With vdW-DF2, we obtain for ordered CaZn0.5Cd0.5O2 in P-42m an average volume per atom of 17 A^3/atom.
With PBEsol, we obtain for TiGeO4(010) surface in Cmmm (9.8 Å thick film) (remark: doubtful: it includes the strain energy of another functional's geometry) a surface formation energy of 1.2 J/m^2.
Calculations on the (0001) surface of AuInSn in R-3m (7.6 Å film) with r2SCAN yield a surface formation energy of 0.4 J/m^2.
Calculations on P substituting for Se (P_Se) (site 1 of 4) in PtSnS2Se2 in P3m1 (substituted fraction x = 1/12) with r²SCAN+D3(BJ) yield an a-axis length of 3.686 Å, a length of lattice vector c of 22.77 Å, a mean dopant–neighbour distance over the 3 closest atoms of 2.320 Å and a relative variation of the volume per atom of -1.004 %.
With SevenNet-0+D3(BJ) (machine-learned potential), we obtain for a 2D sheet of SnZrS4 in P2/m (number of layers: 1) a formation energy of -1.0 eV atom⁻¹.
Calculations on a 2D sheet of 6R-lead diiodide in R-3m (thickness of 2 layers) with r²SCAN+rVV10 yield a me* of 0.27 m₀.
With PBE, we obtain for Nb8As5P3 in P1 a mean separation ⟨d⟩ between arsenic and its 6 closest neighbors of 2.615 Å.
With PBEsol, we obtain for WK2Br5Cl in I4mm (remark: doubtful: it includes the strain energy of another functional's geometry) an enthalpy of mixing ΔH_mix from the Fm-3m end members K2WCl6 and K2WBr6 of 2.303 meV per atom.
Calculations on the (11-20) surface of IrCu in P-6m2 (6.6 Å film) with PBEsol yield a WF of 4.8 eV.
With PET-OMAD-S (machine-learned potential), we obtain for Mg4SnSi3N8 in R3m a formation energy of -0.8 eV atom⁻¹.
With MS2, we obtain for Al substituting for Ge (Al_Ge) (site 3 of 3) in ordered Ge0.375Si0.625 in P3m1 (substituted fraction x = 1/12) (remark: doubtful: it includes the strain energy of another functional's geometry) an energy of substitution of 0.6 eV.
With PBE, we obtain for the (110) surface of Ni5Li4Ga in P4/m (4.4 Å film) a WF of 3.3 eV.
Calculations on HgCdBeSe3(11-20) surface in P3m1 (8.1 Å thick film) with PBEsol yield a computed E_gap of 1.4 eV.
Calculations on ordered In0.25Ga0.25Al0.5N(010) surface in Cm (8.1 Å thick film) with PBEsol yield an ionization energy of 5.6 eV.
With vdW-DF2, we obtain for Os2Zr(10-10) surface in P63/mmc (13.4 Å thick film) a density of electronic states g(E) within roughly 0.2 eV on either side of the Fermi level of 1.146 states/eV per atom.
Calculations on a 2D sheet of ordered In0.5Ga0.5S0.5Se0.5 in Cm (thickness of 2 layers) with PBEsol+D3(BJ) (remark: doubtful) yield an ionization energy of 5.6 eV.
With HSE06, we obtain for ordered Hg0.5Zn0.5Se(10-10) surface in P63mc (7.2 Å thick film) a computed E_gap of 1.5 eV.
Calculations on the neutral C vacancy (V_C) in Al2Hf4CN in P-3m1 (32-atom cell, chemical potentials of the pure elements) with LDA (remark: doubtful: it includes the strain energy of another functional's geometry) yield a formation energy E_f of 3.5 eV.
Calculations on Al substituting for Si (Al_Si) (site 1 of 4) in ordered Ge0.5Si2Sn0.5C2 in Cm (substituted fraction x = 1/12) with r2SCAN yield an a-axis length of 11.21 Å, a b lattice parameter of 3.246 Å, a length of lattice vector c of 8.303 Å, a mean dopant–neighbour distance over the 3 closest atoms of 2.024 Å and a relative variation of the volume per atom of 0.974 %.
Calculations on the (10-10) surface of breithauptite (NiSb) in P63/mmc (6.8 Å film) with PBEsol yield a surface formation energy of 1.1 J/m^2.
With RPBE, we obtain for CoFeTe2(100) surface in Imm2 (9.8 Å thick film) (remark: doubtful) a WF of 4.1 eV.
Calculations on Mn substituting for Ni (Mn_Ni) in β-GaNi (substituted fraction x = 1/16) with r2SCAN yield a density of electronic states g(E) within roughly 0.4 eV on either side of the Fermi level of 0.459 states/eV per atom, a DOS spin polarization near EF of -4.61 % and a largest atomic spin magnetic moment of 3.015 Bohr magnetons.
With PBEsol, we obtain for a (001) film of Pd (about 10 Å thick) a WF of 5.2 eV.
With PBEsol, we obtain for LiBeIrCu in F-43m a formation energy of -0.1 eV atom⁻¹.